Simulation summary

Crystal  Symmetry  Case  Theory  Remark  Result
CGe6Si7  No. 146  substitutional gallium impurity at the silicon site (GaSi) (site 2 of 3), 1 out of 14  r²SCAN  -  lattice constant a 10.02 Å; lattice constant c 9.325 Å; mean distance from the doped site to its nearest neighbour 2.087 Å; change in volume per atom 0.676 %
Ni9SbTi2  No. 123  substitutional lead impurity at the antimony site (PbSb), 1 out of 4  r²SCAN  -  lattice constant a 3.623 Å; lattice constant c 10.83 Å; mean distance from the doped site to its 12 nearest neighbours 2.641 Å; change in volume per atom 0.503 %
BiAlO3  P4mm  -  HSE06  -  lattice constant a 3.612 Å; lattice constant c 4.519 Å
Cd2S3Te3Zn4  No. 156  substitutional silver impurity at the cadmium site (AgCd) (next to 3 S and 1 Te), 1 out of 8  r²SCAN  -  lattice constant a 4.150 Å; lattice constant c 20.73 Å; mean distance from the doped site to its 4 nearest neighbours 2.582 Å; change in volume per atom -0.586 %
ScRh2Ni  P4/mmm  Ag substituting for Rh, 1 in 16  r²SCAN  -  lattice constant a 3.916 Å; lattice constant c 3.686 Å; mean distance from the doped site to its 12 nearest neighbours 2.757 Å; change in volume per atom 0.794 %
L12 TiAl3  Pm-3m  Pb substituting for Al, 1 in 24  r²SCAN  -  lattice constant a 3.987 Å; mean distance from the doped site to its 12 nearest neighbours 2.903 Å; change in volume per atom 2.343 %
CdHgSSe  No. 156  -  GGA-PBEsol  -  lattice constant a 4.227 Å; lattice constant c 13.82 Å; density 6.586 g/cm³; mean distance to the nearest neighbour 2.561 Å; shortest distance between two atoms 2.528 Å
BiCuMnSe3  No. 11  -  r²SCAN  not the ground state  lattice constant a 8.098 Å; lattice constant b 4.042 Å; lattice constant c 8.609 Å; density 6.885 g/cm³; mean distance to the nearest neighbour 2.594 Å; β of the conventional cell 104.9 °